[HISS+SOC] monoclinic Al2In2N3As in Cm, with the lattice vectors of In2Al2N3P: calculated energy gap = 0.43 eV